DFT results

## LuAlZrO5 (space group Amm2), at p = 6 GPa
r2SCAN meta-GGA results
V/N: 13 A^3/atom

## CuZr (space group Pm-3m)
MEAM (force field) results
V/N: 17 A^3/atom

## Ni2H (space group R-3m), spin-paired calculation
r2SCAN meta-GGA results
remark: doubtful: it includes the strain energy of another functional's geometry
total energy minus that of the run with ferromagnetic starting moments: 12.41 meV per Ni atom

## Ge2SbGaTe5 (space group P3m1), +2.4% (0001) biaxial strain, out-of-plane dimension fixed
rev-vdW-DF2 results
remark: doubtful: the k-mesh, or the interpolation on it, may be too coarse
DOS near E_F (about ±0.2 eV): 0.273 states/eV per atom

## Mo2Rh (space group Fm-3m)
MACE-MPA-0 (machine-learned potential) results
V/N: 17 A^3/atom

## HgTe (space group P3221), at 1 GPa
r2SCAN meta-GGA results
cell length a: 4.573 angstrom
c-axis length: 10.30 angstrom
density: 8.765 g/cc
mean nearest-neighbour distance: 2.727 angstrom
shortest Hg–neighbor distance in the first coordination shell: 2.727 angstrom
maximum first-shell bond length around mercury: 2.727 angstrom
observed: HgTe (zincblende, F-43m) at ambient pressure: density = 8.07 g/cm³

## La3NbO7 (space group Cmcm), biaxial ε_∥ = -3.6%, (001) plane
r2SCAN meta-GGA results
E_strain: 33.72 meV atom⁻¹
direction-averaged in-plane stress σ_ip (positive for tension): -10.21 GPa

## SnGe7 (space group R3), +3.6% biaxial strain in the (0001) plane, other dimensions held
GFN1-xTB (tight binding) results
DOS near E_F (about ±0.2 eV): 0.395 states/eV per atom
E_strain: 25.27 meV atom⁻¹
direction-averaged in-plane stress σ_ip (positive for tension): 4.404 GPa

## Nb3WO8 (space group P2/m), at p = 10 GPa
GGA-PBE results
calculated electronic band gap: 0.0 eV

## Mg3ScGaO6 (space group R3m), under +1.5% shear between [1-100] and [0001]
GGA-PBEsol results
hole effective mass (harmonic mean over directions): 1.211 m0
E_strain: 0.454 meV atom⁻¹
shear stress: 0.840 GPa

## CdPTe3 (space group R-3), +1.8% shear strain between [1-100] and [11-20]
rev-vdW-DF2 results
E_strain: 0.596 meV atom⁻¹
shear stress: 0.354 GPa

## Al4PAs2Sb (space group Pm)
PET-MAD-S 1.6 (machine-learned potential) results
E_form: -0.5 eV per atom

## wurtzite CdS
HSE06@PBE results
calculated electronic band gap: 2.0 eV
observed: band gap = 2.4 eV (greenockite)

## SrCaTiO4 (space group I4mm), biaxial ε_∥ = -3%, (001) plane
GGA-PBE results
out-of-plane strain ε_⊥ for the (001) orientation: 2.256 %

## Ag3In3SnSb (space group Pmm2), +1.2% uniaxial strain along [010]
GGA-PBEsol results
remark: doubtful
E_strain: 0.676 meV atom⁻¹

## calcite-type ZnCO3, -3% (10-10) biaxial strain, out-of-plane dimension fixed
GGA-PBE results
mean nearest-neighbour distance: 1.445 angstrom
shortest Zn–neighbor distance in the first coordination shell: 2.070 angstrom
maximum first-shell bond length around zinc: 2.122 angstrom